Simulation summary

When LiCdInTe2Se [P1] (P1 order with 56% unlike pairs) is calculated with HSE, the mass density is 5.004 g/cm³, the mean NN distance is 2.650 Å, the lattice constant a is 7.733 Å, the unit-cell parameter b is 7.732 Å and the cell length c is 7.737 Å. We ran r²SCAN on W2Cu5Pt7Pd2 [I-42m, no. 121] and found that its mass density is 16.51 g/cm³, its mean NN distance is 2.686 Å, its lattice constant a is 5.433 Å, its cell length c is 15.43 Å and its mean distance between the palladium site and the 12 closest atoms is 2.717 Å. When Fe5Zn4Si [P4/mmm, no. 123] is calculated with GGA-PBEsol, the mass density is 8.065 g/cm³, the mean NN distance is 2.493 Å, the lattice constant a is 2.629 Å, the cell length c is 16.95 Å and the mean distance between the Zn site and its first-shell neighbors is 2.650 Å. When CoNiHf3Si4 [Cm, no. 8] is calculated with r²SCAN, the mass density is 9.497 g/cm³, the mean NN distance is 2.393 Å, the lattice constant a is 9.689 Å, the unit-cell parameter b is 3.894 Å, the cell length c is 7.482 Å and the conventional unit cell angle β is 108.6 deg. When AgLi2InF6 [R3, no. 146] is calculated with r²SCAN, the mass density is 4.888 g/cm³, the mean NN distance is 1.988 Å, the lattice constant a is 5.380 Å, the cell length c is 14.26 Å and the mean distance between the silver site and the 6 closest atoms is 2.460 Å. As measured, ZnSe (sphalerite, F-43m) has a density of 5.264 g/cm³. We ran GGA-PBEsol on zinc(II) selenide (ZnSe) [P63/mmc, no. 194] and found that its mass density is 6.466 g/cm³, its mean NN distance is 2.647 Å, its lattice constant a is 3.754 Å, its cell length c is 6.075 Å and its mean distance between the zinc site and the 6 closest atoms is 2.647 Å. When Na3InCl6 [R-3, no. 148] is calculated with GGA-PBEsol, the mass density is 2.632 g/cm³, the mean NN distance is 2.594 Å, the lattice constant a is 7.007 Å, the cell length c is 17.65 Å and the mean distance between the indium site and the 6 closest atoms is 2.521 Å. When Cr2CoGe [F-43m, no. 216] is calculated with GGA-PBEsol (remark: doubtful), the mass density is 8.419 g/cm³, the mean NN distance is 2.471 Å, the lattice constant a is 5.707 Å and the mean distance between the chromium site and the 8 closest atoms is 2.471 Å.